Calculated properties

r²SCAN predicts that ZnPd₃Sr₂Sb₄ (P4̄m2) has an unscreened plasma frequency of 3.60 eV, a Fermi velocity v_F (rms) of 6.18 ×10⁵ m/s, an interconnect figure of merit ρλ of 24.5 ×10⁻¹⁶ Ω m², an ω_p,min of 2.45 eV, a largest intraband plasma frequency of 4.06 eV and a resistivity–mean free path product along the best axis of 19.7 ×10⁻¹⁶ Ω m². r²SCAN predicts that In₂Cu₂La (C2/m) has a closest Cu–Cu contact distance of 2.56 Å, a shortest Cu–In bond length of 2.62 Å and a shortest La–Cu bond length of 3.05 Å.